r²SCAN+D3(BJ)-ATM predicts that CaMgScAg3 in I4/mmm has a volume of 20.7 Å³ per atom.
PBEsol+D3(BJ) predicts that In2Ga3As3Sb2 in R3m has a volume of 26.4 Å³ per atom.
r²SCAN gives Mg2Ni3Si Laves phase a volume of 12.9 Å³ per atom.
r²SCAN predicts that MgGa2Si2 in I4/mmm has a volume of 18.6 Å³ per atom.
vdW-DF2 gives NbTi3C4 in Pmmm a volume of 11.0 Å³ per atom.
r²SCAN predicts that TiRu2 in Fd-3m has a volume of 15.1 Å³ per atom.
PBEsol gives Si3CSn2 in Imm2 (ε_biax = -1.5% in the (100) plane) a volume of 20.1 Å³ per atom.
r²SCAN predicts that AuCu4In3 in Pmm2 has a volume of 18.1 Å³ per atom.
OFR2 gives AgGePSe in R3m a volume of 22.6 Å³ per atom.
PET-OMat-S+D3(BJ) (machine-learned potential) gives Ga2AlAs3 in I-4m2 a volume of 22.9 Å³ per atom.
r²SCAN gives Ga7P3Bi2Sb2 in R3m a volume of 25.8 Å³ per atom.
PET-MAD-S 1.6 (machine-learned potential) predicts that Ca2MgZn3 in R-3m has a volume of 21.5 Å³ per atom.